Computed values

| crystal | space group | case | functional | remark | result |
|---|---|---|---|---|---|
| intermetallic CaMg6Cu6 | C2/m, #12 | neutral vacant Cu site (VCu) (site 1 of 2), supercell size: 26 atoms | r2SCAN | - | D(E) averaged from about 0.4 eV below to about 0.4 eV above EF 0.392 states/eV per atom |
| Cd6ZnTe7 (cadmium zinc telluride) | R3m, #160 | neutral O in an interstitial position (O_i), supercell size: 42 atoms | HSE06 | - | maximum host-atom displacement Δr_max 0.409 Å |
| VMn3Te8 (vanadium manganese telluride) | R-3m, #166 | 2D sheet, 1-layer-thick film | vdW-DF-C09 | - | D(E) averaged from about 0.2 eV below to about 0.2 eV above EF 0.555 states/eV per atom; near-EF spin polarization 49.33 %; max. atomic spin moment ms 3.110 μB |
| θ-Al2Cu | I4/mcm | Mn substituting for Cu, 12.5% Mn | r2SCAN | - | a-axis lattice constant 6.022 Å; c 4.803 Å; average bond length at the dopant site (10 nearest neighbors) 2.539 Å; volume change per atom 0.795 % |
| Ca10PbSb5 | Amm2 | far pair | HSE06 | doubtful: it includes the strain energy of another functional's geometry | pair binding energy (negative = bound) 0.004 eV |
| Y2Se2Te | Immm, #71 | - | PET-OMat-S (machine-learned potential) | - | incompressibility 40 GPa |
| thortveitite-type Y2Si2O7 | - | substitutional Nb impurity at the Si site (NbSi), 1 in every 6 substituted | AM05 | doubtful: it includes the strain energy of another functional's geometry | substitution energy 2.65 eV |
| intermetallic Pd3In(3 1 1) slab | Pm-3m, #221 | 3.6 Å thick film | vdW-DF-C09 | doubtful: it includes the strain energy of another functional's geometry | specific surface energy 1.94 J/m² |
| intermetallic Ni5CuAu3 | Imm2, #44 | - | MACE-MPA-0 (machine-learned potential) | - | atomic volume 13.5 A^3/atom |
| ZrS2 (zirconium sulfide) | P63mc, #186 | substitutional As impurity at the S site (AsS) (site 1 of 2), 1 in every 16 substituted | LDA | doubtful: it includes the strain energy of another functional's geometry | substitution energy 2.71 eV |
| BaFeSi3 (barium iron silicide) | - | film with its surfaces parallel to the (100) planes, slab thickness of about 8 Å, indexed in the ordered cell, Fe atoms nearest the surface replaced with Cu | PBEsol | - | D(E) averaged from about 0.2 eV below to about 0.2 eV above EF 0.496 states/eV per atom |
| W3B2 (tungsten boride) | P4/mbm, #127 | (1 0 1) surface, 7.0 Å thick film | r2SCAN | - | D(E) averaged from about 0.2 eV below to about 0.2 eV above EF 0.545 states/eV per atom |